First-principles data

HSE06 hybrid DFT gives tetragonal Ca5Hg3 in I4/mcm, no. 140 (DFT-r2SCAN optimised crystal structure) a ballistic conductance per unit area across the (001) plane of 0.379 ×10¹⁵ S/m², a ballistic conductance per unit area across the (100) plane of 0.305 ×10¹⁵ S/m², a ballistic conductance per unit area across the (110) plane of 0.322 ×10¹⁵ S/m², a ballistic conductance per unit area across the (101) plane of 0.338 ×10¹⁵ S/m² and a ballistic conductance per unit area across the (111) plane of 0.337 ×10¹⁵ S/m². rev-vdW-DF2 predicts that CH3NHCH2CH2 adsorbed on NiSi(111) exposing both Ni and Si atoms has a q_Bader(ads) of -0.67 e, an adsorption-induced work function change at a coverage of one adsorbate per 1.16 nm² of -1.13 eV and a highest adsorbate normal-mode frequency (harmonic approximation) of 3250 cm⁻¹. r2SCAN+rVV10 predicts that a C atom (bonded to H and 2 C; one of 3 alike) of intact adsorbed pyridine on dried a-SiO2 with strained, exposed Si atoms and 1.4 free OH groups per nm² (surface concentration Γ = 0.69 nm⁻²) (remark: one small patch, and a learned potential made the glass; the surface is metastable, as it has a lower form) has a C-H bond distance of 1.08 Å, a C-C bond length (min) of 1.38 Å, a longest C–C bond of 1.39 Å and a vertical offset Δz from the highest non-H atom of the pre-adsorption surface of 2.0 Å. rev-vdW-DF2 gives the sublimation Mg2(thd)2(dmamp)2(s) → Mg2(thd)2(dmamp)2(g) (molecular crystal, space group P-1, 1 formula unit per primitive cell) (remark: this method missed its lab check on differences between like compounds; this functional's sublimation energies depend on the pseudopotentials) a vibrationless sublimation energy Δ_subE at 0 K of 172.9 kJ/mol, a ΔH_sub(298 K) estimated as ΔE_static − 2RT of 167.9 kJ/mol, a cohesive energy of the crystal relative to unrelaxed molecules of 179.1 kJ/mol and a negative of the monomer deformation energy in the crystal (−E_def) of -6.2 kJ/mol.